Computed values

Compound; Space group; Method; Result
Al4NiLu; Cmcm; DFT-r2SCAN; "degree of current spin polarization (negative when minority-spin dominated) 0.0 %; ωp,min over all directions 2.80 eV; largest principal value of the plasma frequency tensor 5.41 eV; resistivity × mean free path (ρλ) 16.6 10⁻¹⁶ Ω m²; resistivity–mean free path product along the most favorable axis 11.9 10⁻¹⁶ Ω m²; worst-axis ρλ product 37.0 10⁻¹⁶ Ω m²"
Sn3Sr2Li; Pmmn; r2SCAN+rVV10; "degree of current spin polarization (negative when minority-spin dominated) 0.0 %; Fermi velocity (RMS average) 7.62 10⁵ m/s; ωp,min over all directions 1.02 eV; resistivity × mean free path (ρλ) 30.8 10⁻¹⁶ Ω m²; resistivity–mean free path product along the most favorable axis 18.3 10⁻¹⁶ Ω m²; worst-axis ρλ product 276.1 10⁻¹⁶ Ω m²"
CoScSi2; Cmcm; r2SCAN+rVV10; "degree of current spin polarization (negative when minority-spin dominated) 0.0 %; Fermi velocity (RMS average) 5.33 10⁵ m/s; ωp,min over all directions 2.83 eV; resistivity × mean free path (ρλ) 12.2 10⁻¹⁶ Ω m²; resistivity–mean free path product along the most favorable axis 8.3 10⁻¹⁶ Ω m²; worst-axis ρλ product 31.8 10⁻¹⁶ Ω m²"
ReNi4; I4/m; DFT-PBE; degree of current spin polarization (negative when minority-spin dominated) 0.0 %
GaLi2Ge; Fm-3m; DFT-PBE; degree of current spin polarization (negative when minority-spin dominated) 0.0 %
PdNa2H2; I4/mmm; DFT-r2SCAN; degree of current spin polarization (negative when minority-spin dominated) 0.0 %
Sc5Al3; P63/mcm; DFT-r2SCAN; "degree of current spin polarization (negative when minority-spin dominated) 0.0 %; ωp,min over all directions 1.82 eV; largest principal value of the plasma frequency tensor 2.25 eV; resistivity × mean free path (ρλ) 21.5 10⁻¹⁶ Ω m²; resistivity–mean free path product along the most favorable axis 16.4 10⁻¹⁶ Ω m²; worst-axis ρλ product 25.6 10⁻¹⁶ Ω m²"
CuW3O9; P4/mmm; DFT-r2SCAN; "degree of current spin polarization (negative when minority-spin dominated) 8 %; ωp,min over all directions 3.88 eV; largest principal value of the plasma frequency tensor 4.20 eV; resistivity × mean free path (ρλ) 19.7 10⁻¹⁶ Ω m²; resistivity–mean free path product along the most favorable axis 18.9 10⁻¹⁶ Ω m²; worst-axis ρλ product 21.4 10⁻¹⁶ Ω m²"
Bi2OsHf6; P-62m; DFT-r2SCAN; "degree of current spin polarization (negative when minority-spin dominated) 0.0 %; ωp,min over all directions 1.84 eV; largest principal value of the plasma frequency tensor 5.15 eV; resistivity × mean free path (ρλ) 18.6 10⁻¹⁶ Ω m²; resistivity–mean free path product along the most favorable axis 7.9 10⁻¹⁶ Ω m²; worst-axis ρλ product 56.7 10⁻¹⁶ Ω m²"
LuAlC; Cmcm; r2SCAN+rVV10; degree of current spin polarization (negative when minority-spin dominated) 0.0 %
Nb2PTe2; R-3m; r2SCAN+rVV10; "degree of current spin polarization (negative when minority-spin dominated) 0.0 %; Fermi velocity (RMS average) 4.98 10⁵ m/s; ωp,min over all directions 0.70 eV; resistivity × mean free path (ρλ) 22.0 10⁻¹⁶ Ω m²; resistivity–mean free path product along the most favorable axis 14.9 10⁻¹⁶ Ω m²; worst-axis ρλ product 457.1 10⁻¹⁶ Ω m²"
Ta2HfH4; I41/a; r2SCAN+rVV10; "degree of current spin polarization (negative when minority-spin dominated) 0.0 %; Fermi velocity (RMS average) 3.94 10⁵ m/s; ωp,min over all directions 3.24 eV; resistivity × mean free path (ρλ) 14.9 10⁻¹⁶ Ω m²; resistivity–mean free path product along the most favorable axis 13.4 10⁻¹⁶ Ω m²; worst-axis ρλ product 19.3 10⁻¹⁶ Ω m²"
Sn2CuNb4B; I4/mcm; DFT-r2SCAN; "degree of current spin polarization (negative when minority-spin dominated) 0.0 %; ωp,min over all directions 2.32 eV; largest principal value of the plasma frequency tensor 2.99 eV; resistivity × mean free path (ρλ) 26.5 10⁻¹⁶ Ω m²; resistivity–mean free path product along the most favorable axis 20.5 10⁻¹⁶ Ω m²; worst-axis ρλ product 31.1 10⁻¹⁶ Ω m²"
Nb2TaO3; P-62m; DFT-r2SCAN; "degree of current spin polarization (negative when minority-spin dominated) 0.0 %; ωp,min over all directions 4.90 eV; largest principal value of the plasma frequency tensor 5.18 eV; resistivity × mean free path (ρλ) 7.9 10⁻¹⁶ Ω m²; resistivity–mean free path product along the most favorable axis 7.8 10⁻¹⁶ Ω m²; worst-axis ρλ product 8.0 10⁻¹⁶ Ω m²"
Ni3InPbS2; R-3m; DFT-r2SCAN; "degree of current spin polarization (negative when minority-spin dominated) 0.0 %; ωp,min over all directions 2.26 eV; largest principal value of the plasma frequency tensor 4.00 eV; resistivity × mean free path (ρλ) 17.4 10⁻¹⁶ Ω m²; resistivity–mean free path product along the most favorable axis 13.8 10⁻¹⁶ Ω m²; worst-axis ρλ product 37.2 10⁻¹⁶ Ω m²"
Y3C3SCl; C2/m; r2SCAN+rVV10; "degree of current spin polarization (negative when minority-spin dominated) 0.0 %; Fermi velocity (RMS average) 6.71 10⁵ m/s; ωp,min over all directions 0.28 eV; resistivity × mean free path (ρλ) 23.4 10⁻¹⁶ Ω m²; resistivity–mean free path product along the most favorable axis 11.8 10⁻¹⁶ Ω m²; largest principal value of the plasma frequency tensor 5.53 eV"
Co2SbAs; P-6m2; DFT-r2SCAN; "degree of current spin polarization (negative when minority-spin dominated) 0.0 %; ωp,min over all directions 4.21 eV; largest principal value of the plasma frequency tensor 5.93 eV; resistivity × mean free path (ρλ) 9.2 10⁻¹⁶ Ω m²; resistivity–mean free path product along the most favorable axis 7.7 10⁻¹⁶ Ω m²; worst-axis ρλ product 15.1 10⁻¹⁶ Ω m²"
NiSc; Cmcm; DFT-r2SCAN; degree of current spin polarization (negative when minority-spin dominated) 0.0 %
LaRhH5; Immm; r2SCAN+rVV10; "degree of current spin polarization (negative when minority-spin dominated) 0.0 %; Fermi velocity (RMS average) 8.34 10⁵ m/s; ωp,min over all directions 0.51 eV; resistivity × mean free path (ρλ) 32.4 10⁻¹⁶ Ω m²; resistivity–mean free path product along the most favorable axis 11.0 10⁻¹⁶ Ω m²; maximum plasma frequency 6.10 eV"
Lu5Si3; P63/mcm; DFT-r2SCAN; "degree of current spin polarization (negative when minority-spin dominated) 0.0 %; ωp,min over all directions 2.07 eV; largest principal value of the plasma frequency tensor 2.13 eV; resistivity × mean free path (ρλ) 36.1 10⁻¹⁶ Ω m²; resistivity–mean free path product along the most favorable axis 31.0 10⁻¹⁶ Ω m²; worst-axis ρλ product 39.4 10⁻¹⁶ Ω m²"
Ga5CoY; P4/mmm; DFT-r2SCAN; "degree of current spin polarization (negative when minority-spin dominated) 0.0 %; ωp,min over all directions 3.65 eV; largest principal value of the plasma frequency tensor 5.27 eV; resistivity × mean free path (ρλ) 16.7 10⁻¹⁶ Ω m²; bulk resistivity × electron MFP along the best axis 14.0 10⁻¹⁶ Ω m²; worst-axis ρλ product 27.6 10⁻¹⁶ Ω m²"
PdPt2In2Sn; Cmmm; r2SCAN+rVV10; "degree of current spin polarization (negative when minority-spin dominated) 0.0 %; Fermi velocity (RMS average) 6.88 10⁵ m/s; ωp,min over all directions 3.72 eV; resistivity × mean free path (ρλ) 12.7 10⁻¹⁶ Ω m²; resistivity–mean free path product along the most favorable axis 7.5 10⁻¹⁶ Ω m²; worst-axis ρλ product 23.3 10⁻¹⁶ Ω m²"
Pb5TaHfTe; P4/nmm; DFT-PBEsol; "degree of current spin polarization (negative when minority-spin dominated) 0.0 %; plasma frequency anisotropy (ωp,max − ωp,min) 3.71 eV"
Ga2IrLi; Fm-3m; DFT-r2SCAN; "degree of current spin polarization (negative when minority-spin dominated) 0.0 %; ωp,min over all directions 7.59 eV; largest principal value of the plasma frequency tensor 7.59 eV; resistivity × mean free path (ρλ) 8.2 10⁻¹⁶ Ω m²; resistivity–mean free path product along the most favorable axis 8.2 10⁻¹⁶ Ω m²; worst-axis ρλ product 8.2 10⁻¹⁶ Ω m²"